First-principles data

otherwise H-terminated Si(001)-2×1, band of the symmetric Si-H stretch of SiH3 bonded to Ge (mixed with the antisymmetric Si-H stretch of SiH3 bonded to Si; 2 modes per cell) at the reacting site after the step Si2H6(g) → SiH3* + SiH3* (at neighbouring atoms of two dimers in one row (bare Si and bare Ge)), cell area 2.4 nm² by r2SCAN+rVV10 (remark: not checked against measurements; this method's intensities are noisy on Si and Ge, and weak ones by twofold or more; the product may have lower forms) → per-cell infrared absorption intensity for light polarized normal to the surface 27 km/mol